According to EAM (force field), MoWTa [#42] has a mean atomic volume of 16 A^3/atom.
At the DFT (PBE) level, PdCr3Si6 [#12] shows a formation energy of -0.1 eV/atom.